crystal; space group; system; functional; remark; mass-weighted displacement ΔQ between the charge states (+2/+1) [amu^½ Å]; largest displacement of an atom between the charge states (+2/+1) [Å]
alpha-Al2O3; R-3c; Br on O's site, net spin 1 μB at charge +2 and 0 μB at charge +1, in a metastable form at charge +2; r2SCAN; "one charge is never the lowest (negative U); one charge would lose its carrier to a band"; 1.67; 0.13